Calculated properties

compound; functional; height of the lowest X or L conduction-band minimum [eV]
InAs under −2% strain; HSE with spin-orbit coupling, exact exchange interpolated by composition; 1.10
InSb under −2% strain; HSE with spin-orbit coupling, exact exchange interpolated by composition; 0.604
Ga2AsSb at +2% strain; HSE with spin-orbit coupling, exact exchange interpolated by composition; 0.188
Ga2In2As3Sb at −2% strain; HSE with spin-orbit coupling, exact exchange interpolated by composition; 0.472